Computed values

At the r2SCAN meta-GGA level, the (0001) surface of DyTa3S6 (P6322) (remark: may be polar) shows a surface energy of 1.34 J/m².